Simulation summary

When Sc on Si's site next to interstitial C in 4H-SiC (P63mc) (on the quasi-cubic site of Si, net spin 0 μB at charge +1 and 1 μB at charge 0) is calculated with HSE06 (remark: such energies were too low in their lab check), the vertical emission energy if radiative (electron capture at charge +1) is 0.85 eV, the vertical photoionization energy (electron release from charge 0) is 2.29 eV, the vertical emission energy if radiative (hole capture at charge 0) is 0.85 eV and the vertical photoionization energy (hole release from charge +1) is 2.29 eV.
When the vacancy-H pair (V_Hf–H_i) in monoclinic hafnium dioxide (P2_1/c) (μ_tot(q = -2) = 1 μB, μ_tot(q = -3) = 0 μB) is calculated with DD-r²SCAN (remark: one charge is never the lowest (negative U); such values missed their lab check), the vertical emission energy if radiative (electron capture at charge -2) is 2.78 eV and the vertical photoionization energy (electron release from charge -3) is 5.86 eV.
When the Ca-Mn pair (Ca_Ga–Mn_Ga) in gallium(III) nitride (μ_tot(q = +1) = 2 μB, μ_tot(q = 0) = 3 μB) is calculated with HSE06 (remark: such energies were too low in their lab check), the vertical emission energy if radiative (electron capture at charge +1) is 1.61 eV, the vertical photoionization energy (electron release from charge 0) is 3.01 eV, the vertical emission energy if radiative (hole capture at charge 0) is 0.21 eV and the vertical photoionization energy (hole release from charge +1) is 1.60 eV.
When Te on the O site in α-aluminium oxide (R-3c) (μ_tot(q = +6) = 0 μB, μ_tot(q = +5) = 1 μB) is calculated with HISS (remark: it has rearranged away from the named sites; the same atoms are lower as another defect; an unsure charge correction; such values missed their lab check), the vertical emission energy if radiative (electron capture at charge +6) is 5.06 eV, the vertical photoionization energy (electron release from charge +5) is 9.17 eV, the vertical emission energy if radiative (hole capture at charge +5) is 0.27 eV and the vertical photoionization energy (hole release from charge +6) is 4.38 eV.
We ran HSE06 on P on the O site in monoclinic gallia (O site type: 4 × Ga at mean 2.01 Å, spin polarization 0 μB at q = +5 and 1 μB at q = +4) (remark: it has rearranged away from the named sites; the same atoms are lower as another defect; one charge is never the lowest (negative U); an unsure charge correction; the host also self-traps holes; such energies were too low in their lab check) and found that its vertical emission energy if radiative (hole capture at charge +4) is 0.54 eV.
We ran DD-r²SCAN on S on the O site in hafnium zirconate (Pc) (O site, 2 Hf + 1 Zr neighbours at a mean 2.11 Å, net moment 1 μB at charge +3 and 0 μB at charge +2, metastable form at charge +2) (remark: one charge is never the lowest (negative U); such values missed their lab check) and found that its vertical emission energy if radiative (electron capture at charge +3) is 3.41 eV.
We ran HSE06 on Ti on the Zr site in m-zirconium oxide (μ_tot(q = -1) = 1 μB, μ_tot(q = -2) = 2 μB) (remark: the host also self-traps holes; such energies were too low in their lab check) and found that its vertical emission energy if radiative (hole capture at charge -2) is 4.27 eV.
We ran HISS on the B-Si pair (B_Si–Si_N) in β-trisilicon tetranitride (N site type: 3 × Si at mean 1.73 Å, spin polarization 0 μB at q = +2 and 1 μB at q = +1) (remark: such values missed their lab check) and found that its vertical emission energy if radiative (electron capture at charge +2) is 2.87 eV, its vertical photoionization energy (electron release from charge +1) is 6.04 eV, its vertical emission energy if radiative (hole capture at charge +1) is 0.58 eV and its vertical photoionization energy (hole release from charge +2) is 3.76 eV.
When Zn on B's site in BN (F-43m) (net spin 2 μB at charge +1 and 1 μB at charge 0) is calculated with r2SCAN (remark: one charge would lose its carrier to a band; depends on the cell's size; such energies were too low in their lab check), the vertical emission energy if radiative (electron capture at charge +1) is 4.79 eV and the vertical photoionization energy (hole release from charge +1) is 0.21 eV.